## Ti$_3$Zr$_2$C$_2$N$_3$ (C2/m), (100) face, 17.9-Å-thick slab
vdW-DF-cx results
remark: doubtful: it includes the strain energy of another functional's geometry
surface energy: 4.08 J/m²

## potassium rubidium gold bromide K$_5$RbAu$_2$Br$_4$ (C2)
HSE06 results
bulk modulus: 12 GPa

## In5Al3N8 (Pm), neutral In vacancy (site 1 of 4), 32-atom cell, from the pure elements
r2SCAN results
formation energy: 6.01 eV

## niobium boride Nb$_3$B$_2$ (P4/mbm), Ga on the B site (GaB), on 1 of 12 sublattice sites
PBEsol results
substitution energy: 1.80 eV